Simulation summary

Formula  Case  Method  Remark  Lower estimate of log10 of the relative uptake rate, Ru(0001) vs. SiO2, at T = 250 °C  Lower estimate of log10 of the relative uptake rate, Ru(0001) vs. SiO2, at T = 350 °C  Maximum log10 ratio of uptake rates, Ru(0001) over SiO2, at 250 °C (upper bound)  Maximum log10 ratio of uptake rates, Ru(0001) over SiO2, at 350 °C (upper bound)
bare Ru(0001) as against amorphous SiO2 with 4.1 × 10¹⁴ OH/cm²  initial uptake of (1-ethyl-1,4-cyclohexadiene)(ethylbenzene)ruthenium after the inhibitor 3-hexyne (100 Pa; a layer with a one-molecule gap in each cell wherever it stays), at 10 Pa precursor  transition-state theory on optB88-vdW//r²SCAN+rVV10 (no better than guessing on published processes)  r2SCAN+rVV10 missed its lab check on sticking probabilities; first steps on ideal surfaces, not a film's selectivity; one patch of a glass that a learned potential made; the limits are for a further step that takes 1 s or no time; the reference surface relaxed to a lower form; the slab has a lower form; this approach missed its lab check on selectivity; uptake on Ru(0001) is rough; uptake on SiO2 is rough  -42.8  -36.5  -38.2  -30.7